DFT results

RhSrBaH5 [Imm2], +1.2% [100] uniaxial strain
functional: SevenNet-l3i5 (machine-learned potential)
volume: 15.2 Å³ per atom

SrBaGe4O6 [Amm2]
functional: DFT-PBEsol
volume: 17.0 Å³ per atom

SnSi2O6 [C222], +1.2% isotropic strain within the (001) plane
functional: DFT-PBEsol
remark: doubtful
hole mass (harmonic mean over directions): 2.021 m_e

Ca2TeF2 [P-3m1]
functional: DFT-r2SCAN
calculated band gap: 1.88 eV

Y2Mg [I4/mmm]
functional: DFT-PBEsol
elastic constant C13: 36.92 GPa
elastic constant C33: 50.69 GPa
elastic constant C44: 41.01 GPa
Poisson's ratio (Hill average): 0.260
longitudinal speed of sound in a polycrystal: 4.358 km/s
transverse speed of sound in a polycrystal: 2.481 km/s

HfTe2 (hafnium ditelluride) [P63mc], (0001) biaxial strain, ε∥ = +1.6%, ε⊥ = 0
functional: r2SCAN+D3(BJ)
mean distance to the nearest neighbour: 2.892 Å
shortest distance from Hf to its first shell of neighbours: 2.890 Å
longest distance from Hf to its first shell of neighbours: 2.895 Å

Sr2Ti2Sb2OF2 [I4/mmm], +2% biaxial strain in the (001) plane
functional: DFT-PBEsol
density of states within about 0.2 eV of the Fermi level: 0.423 states/eV per atom
energy relative to the unstrained cell: 7.168 meV/atom
mean in-plane stress, positive in tension: 3.053 GPa

Ni4VTa [Pmmn]
functional: DFT-PBEsol
density of states within about 0.4 eV of the Fermi level: 0.667 states/eV per atom

PtCoBa2N [P4/mmm], under an applied pressure of 4 GPa
functional: DFT-HSE06
volume: 22.0 Å³ per atom

Pd4Co4Mn [I4/mmm]
functional: DFT (LDA)
magnetic moment: 1.26 μB per atom

ZrGe (zirconium monogermanide) [F-43m]
functional: DFT-PBEsol
volume: 27.7 Å³ per atom

CaAuGa6 [P4/mmm], +1.5% biaxial strain in the (001) plane
functional: MACE-MPA-0 (machine-learned potential)
energy relative to the unstrained cell: 1.461 meV/atom
mean in-plane stress, positive in tension: 0.769 GPa